When C on N's site in MgSnN2 (space group Pna21) (site 4a at 0.08 0.62 0.38) is calculated with r2SCAN with HSE06 band edges, the emission width at 300 K (hole capture at charge -1) is 0.41 eV.
We ran DD-RSH-CAM on K on Ga's site in wurtzite GaN (space group P63mc) and found that its emission width at 300 K (electron capture at charge 0) is 0.53 eV.
We ran r2SCAN with HSE06 band edges on a Li_Pd center in Li2PdO2 (space group No. 71) (remark: further charges may be stable) and found that its emission width at 300 K (electron capture at charge 0) is 0.52 eV.
We ran r2SCAN with HSE06 band edges on a La_Ca center in titanite (CaTiSiO5) (space group No. 15) (remark: further charges may be stable) and found that its emission width at 300 K (hole capture at charge 0) is 0.72 eV.